DFT results

Y$_2$NiZnC in P4/mmm
functional: MACE-MPA-0 (machine-learned potential)
volume: 18.2 Å³/atom

zinc blende MgTe, +2.4% uniaxial strain along [001], other dimensions held
functional: PET-OMat-S (machine-learned potential)
energy relative to the unstrained cell: 2.350 meV/atom
uniaxial stress, positive in tension: 0.964 GPa

Ga$_2$AlBAs$_4$ in P3m1, on the lattice of Ga2AlBP4
functional: PET-OMat-S (machine-learned potential)
lowest optical phonon at the zone centre (negative if imaginary): 16.10 cm⁻¹

Mn$_3$Mo in Immm
functional: PBEsol+SOC
density of states within about 0.2 eV of the Fermi level: 1.306 states/eV per atom
largest spin moment on one atom: 1.544 μB
largest orbital moment on one atom, in size: 0.010 μB

Zr3PtAl3Ge2 in P-62m
functional: DFT (r2SCAN)
formation energy: -0.82 eV/atom

monoclinic Bi2SSb2SeTe4 in #8, +2% axial strain in the [001] direction
functional: r²SCAN+D3(BJ)
volume: 31.4 Å³/atom

α-Zn$_3$V$_2$O$_8$
functional: hybrid DFT (HSE06)
volume: 11.2 Å³/atom

RbBa2TaO5 in Immm
functional: HLE16
mean electronic relative permittivity: 3.626
long-wavelength refractive index (mean over directions): 1.904